ordered GaSb0.2As0.8 in I-4m2 | MS-PBEl | calculated energy gap 0.19 eV
ordered Mg0.8Zn0.2Se in R3m, uniaxial strain ∥ [1-100]: +3% | mBJ | calculated energy gap 3.11 eV
RbTaF6 in Fm-3m, -1% uniaxial strain along [001] | HSE06 hybrid DFT | calculated energy gap 8.80 eV
PtK2S2 in Immm, +3% (010) biaxial strain, out-of-plane dimension fixed | M06 | calculated energy gap 3.36 eV
Pb5SrTe6 in C2/m, +4.5% (010) biaxial strain, out-of-plane dimension fixed | DD-RSH-CAM | calculated energy gap 1.49 eV
Al2ZnRhSr in I4mm | r2SCAN meta-GGA | calculated energy gap 0.00 eV
SnAu4 in I4/m | vdW-DF-cx | calculated energy gap 0.00 eV
ZnLiPO4 in I-4, uniaxial strain ∥ [100]: +1% | DD-r²SCANH | calculated energy gap 8.66 eV
CuEuGe3 in I4mm | HSE12s | calculated energy gap 0.00 eV
Si7C in Pmm2, +1.2% uniaxial strain along [010] | mBEEF | calculated energy gap 0.00 eV
LaTi2Si2C in P4/mmm | HSE06 hybrid DFT | calculated energy gap 0.00 eV
La3Zn2Ga in P4/mmm, +1.5% biaxial strain in the (100) plane | rMS-RPBEl | calculated energy gap 0.00 eV
IrTiCa in P4/nmm | rev-vdW-DF2 | calculated energy gap 0.00 eV
monoclinic NbAlO4, (001) in-plane biaxial strain of -2% | HSE06 hybrid DFT | calculated energy gap 5.17 eV
Cs2TlVSe4 in I-42m, at 2 GPa | GW (G0W0@r²SCAN) | calculated energy gap 2.80 eV
AlFeLa2O6 in I4/m | r2SCAN meta-GGA (remark: not the ground state; doubtful: two programs disagree under PBEsol) | calculated energy gap 1.52 eV